Calculated properties

Ga2CoLa5 (space group Pbam); r2SCAN; atomic volume: 28.9 Å³/atom
V7SiO20 (space group P1); r²SCANh; formation energy from the elements: -2.41 eV/atom
(111)-oriented SnCu3 surface (space group Pm-3m); the study of adsorption in HSE06 (starting from r²SCAN's structures); HSE06 ΔE_ads(S): -0.47 eV
AlNi3Fe2 (space group C2/m); r2SCAN; compression modulus: 183 GPa
RhAl2Si (space group P63/mmc); r2SCAN; theoretical density: 5.21 g/cm^3; energy above the convex hull of competing phases: 212 meV atom⁻¹; atomization energy per atom: 4.77 eV/atom; DOS(EF): 0.33 per eV per atom
Au2IrTi2 (space group I4/mmm); r2SCAN; theoretical density: 13.97 g/cm^3; atomization energy per atom: 5.27 eV/atom; DOS(EF): 0.673 per eV per atom
ZnMgRb2F6 (space group P4/mmm); DD-r²SCANH with spin-orbit coupling; calculated VBM–CBM gap: 10.72 eV
Sr2Ga3Ge (space group Fmmm), (110) surface; r2SCAN; vacuum work function: 3.53 eV